Computed values

Q: What does SG4 give for Cu2ZnSnSe2Te2 [C2] (remark: doubtful: it includes the strain energy of another functional's geometry)?
A: The heat of formation is -0.23 eV atom⁻¹.

Task: estimate the PET-OMAD-S+D3(BJ) (machine-learned potential) result for HgHfN2 [P3m1, no. 156].
Answer: heat of formation -0.71 eV atom⁻¹

Q: What does r²SCAN give for NiTlS [C2/m]?
A: The heat of formation is -0.34 eV atom⁻¹.

Task: estimate the r²SCAN result for Zr3TaC4 [Pm-3m, no. 221].
Answer: heat of formation -1.00 eV atom⁻¹

Task: estimate the r²SCAN result for LaPt2Zn3 [P6/mmm, no. 191].
Answer: heat of formation -0.78 eV atom⁻¹

Task: estimate the GGA-PBEsol result for Co2B [Fddd, no. 70] (spins ferromagnetic).
Answer: heat of formation -0.31 eV atom⁻¹

Task: estimate the BEEF-vdW result for Ba2TiO3H [Immm].
Answer: heat of formation -2.39 eV atom⁻¹

Q: What does GGA-PBEsol give for ScZr3Cu4 [I4/mmm] (I4/mmm order with 50% unlike pairs)?
A: The heat of formation is -0.14 eV atom⁻¹.

Task: estimate the GGA-PBEsol result for PbCd2SSe2 [Imm2, no. 44].
Answer: heat of formation -0.46 eV atom⁻¹

Task: estimate the SevenNet-0 (machine-learned potential) result for Cd2ZnSe2Te [I-4m2, no. 119].
Answer: heat of formation -0.59 eV atom⁻¹

Task: estimate the GGA-PBEsol result for CaAuMg3 [I4mm, no. 107].
Answer: heat of formation -0.32 eV atom⁻¹

Task: estimate the GGA-PBEsol result for IrPt2PdSi4 [Pm].
Answer: heat of formation -0.74 eV atom⁻¹

Q: What does PET-OMat-S (machine-learned potential) give for Mg3Cd3Se5Te [P3m1, no. 156]?
A: The heat of formation is -0.90 eV atom⁻¹.

Task: estimate the optPBE-vdW result for CdMg2Zn2SeTe4 [Cm, no. 8] (remark: doubtful: it includes the strain energy of another functional's geometry).
Answer: heat of formation -0.68 eV atom⁻¹

Task: estimate the AM05 result for W3GaC2 [P63/mmc, no. 194] (remark: doubtful: it includes the strain energy of another functional's geometry).
Answer: heat of formation 0.12 eV atom⁻¹

Task: estimate the r²SCAN+D3(BJ) result for TiPt4S4Se6 [P3m1, no. 156].
Answer: heat of formation -0.65 eV atom⁻¹